Computed values

CuPt-type InGaAs2 was studied in r2SCAN+rVV10, where its density of states effective mass for electrons equals 0.028 m_e, its N_c at 300 K equals 1.2e+17 per cm³, its gap to the next-higher conduction band equals 1.20 eV, its m_h* equals 0.34 m_e, its DOS effective mass m*_DOS (holes) equals 0.88 m_e and its effective density of states at the valence band edge at 300 K equals 2.1e+19 per cm³. C28H16N4O2S2 (P-1) was studied in r2SCAN+rVV10, where its density of states effective mass for electrons equals 2.3 m_e, its N_c at 300 K equals 8.7e+19 per cm³, its gap to the next-higher conduction band equals 2.42 eV, its m_h* equals 3.7 m_e, its DOS effective mass m*_DOS (holes) equals 8.7 m_e and its effective density of states at the valence band edge at 300 K equals 6.4e+20 per cm³. Within r2SCAN+U, Li2Fe(CO3)(PO4) (P-1) is found to have a density of states effective mass for electrons of 28 m_e, a N_c at 300 K of 3.7e+21 per cm³, an energy distance to the next-lowest conduction band with the same spin orientation of 0.03 eV, a m_h* of 33 m_e, a DOS effective mass m*_DOS (holes) of 14 m_e and an effective density of states at the valence band edge at 300 K of 1.3e+21 per cm³. Ca2PtO4 (Imma) was studied in r²SCAN, where its density of states effective mass for electrons equals 3.5 m_e, its N_c at 300 K equals 1.7e+20 per cm³, its gap to the next-higher conduction band equals 0.00 eV, its m_h* equals 1.8 m_e, its DOS effective mass m*_DOS (holes) equals 1.8 m_e and its effective density of states at the valence band edge at 300 K equals 5.9e+19 per cm³. Within r2SCAN+U+rVV10, Tl2NiMn2O6 (R-3) is found to have a density of states effective mass for electrons of 2.3 m_e, a N_c at 300 K of 8.6e+19 per cm³, an energy distance to the next-lowest conduction band with the same spin orientation of 0.08 eV, an energy separation to the opposite-spin conduction band minimum of 0.36 eV, a m_h* of 0.41 m_e and a DOS effective mass m*_DOS (holes) of 0.26 m_e. Within r²SCAN, K3TlY2O6 (C2/m) is found to have a density of states effective mass for electrons of 0.59 m_e, a N_c at 300 K of 1.1e+19 per cm³, a gap to the next-higher conduction band of 3.36 eV, a m_h* of 4.9 m_e, a DOS effective mass m*_DOS (holes) of 14 m_e and an effective density of states at the valence band edge at 300 K of 1.3e+21 per cm³. Within r²SCAN, TeO3 (P6322) is found to have a density of states effective mass for electrons of 0.24 m_e, a N_c at 300 K of 2.9e+18 per cm³, a m_h* of 3.8 m_e, a DOS effective mass m*_DOS (holes) of 7.9 m_e, an effective density of states at the valence band edge at 300 K of 5.5e+20 per cm³ and an energy separation ΔE to the next valence band of 0.00 eV. Ba2DyOsO6 (Fm-3m) was studied in r²SCAN, where its density of states effective mass for electrons equals 1.5 m_e, its N_c at 300 K equals 4.6e+19 per cm³, its energy distance to the next-lowest conduction band with the same spin orientation equals 0.63 eV, its m_h* equals 2.1 m_e, its DOS effective mass m*_DOS (holes) equals 3.2 m_e and its effective density of states at the valence band edge at 300 K equals 1.4e+20 per cm³. Within r2SCAN+rVV10, RbNaNp2Br8 (P-1) is found to have a density of states effective mass for electrons of 11 m_e, a N_c at 300 K of 9.3e+20 per cm³, an energy distance to the next-lowest conduction band with the same spin orientation of 0.00 eV, an energy separation to the opposite-spin conduction band minimum of 0.82 eV, a m_h* of 5.9 m_e and a DOS effective mass m*_DOS (holes) of 3.5 m_e. Cs3Bi2PuTe6 (C2/m) was studied in r2SCAN+rVV10, where its density of states effective mass for electrons equals 12 m_e, its N_c at 300 K equals 1e+21 per cm³, its energy distance to the next-lowest conduction band with the same spin orientation equals 0.00 eV, its energy separation to the opposite-spin conduction band minimum equals 0.61 eV, its DOS effective mass m*_DOS (holes) equals 16 m_e and its effective density of states at the valence band edge at 300 K equals 1.5e+21 per cm³. Ba2CrN3 (P-1) was studied in r²SCAN, where its density of states effective mass for electrons equals 1.6 m_e, its N_c at 300 K equals 5.2e+19 per cm³, its gap to the next-higher conduction band equals 0.58 eV, its m_h* equals 5.9 m_e, its DOS effective mass m*_DOS (holes) equals 11 m_e and its effective density of states at the valence band edge at 300 K equals 9.1e+20 per cm³. Within r²SCAN, NaPb2AlF8 (P-1) is found to have a density of states effective mass for electrons of 1.1 m_e, a N_c at 300 K of 2.8e+19 per cm³, a gap to the next-higher conduction band of 0.59 eV, a m_h* of 3.5 m_e, a DOS effective mass m*_DOS (holes) of 6.6 m_e and an effective density of states at the valence band edge at 300 K of 4.3e+20 per cm³. CsYMgSe3 (Cmcm) was studied in r2SCAN+rVV10, where its density of states effective mass for electrons equals 1.3 m_e, its N_c at 300 K equals 3.6e+19 per cm³, its gap to the next-higher conduction band equals 0.22 eV, its m_h* equals 1.3 m_e, its DOS effective mass m*_DOS (holes) equals 2.0 m_e and its effective density of states at the valence band edge at 300 K equals 6.9e+19 per cm³. Mn2Cr(PO4)3 (C2/c) was studied in r2SCAN+U, where its density of states effective mass for electrons equals 1.1 m_e, its N_c at 300 K equals 2.9e+19 per cm³, its energy distance to the next-lowest conduction band with the same spin orientation equals 0.47 eV, its energy separation to the opposite-spin conduction band minimum equals 0.10 eV, its m_h* equals 3.0 m_e and its DOS effective mass m*_DOS (holes) equals 2.5 m_e. SrMn(PO4)2 (P-3) was studied in r2SCAN+U, where its density of states effective mass for electrons equals 23 m_e, its N_c at 300 K equals 2.7e+21 per cm³, its energy distance to the next-lowest conduction band with the same spin orientation equals 0.00 eV, its energy separation to the opposite-spin conduction band minimum equals 0.70 eV, its m_h* equals 4.3 m_e and its DOS effective mass m*_DOS (holes) equals 4.8 m_e. LiTl2PaTe4 (P2/m) was studied in r2SCAN+rVV10, where its density of states effective mass for electrons equals 7.2 m_e, its N_c at 300 K equals 4.8e+20 per cm³, its gap to the next-higher conduction band equals 0.06 eV, its m_h* equals 0.74 m_e, its DOS effective mass m*_DOS (holes) equals 0.91 m_e and its effective density of states at the valence band edge at 300 K equals 2.2e+19 per cm³.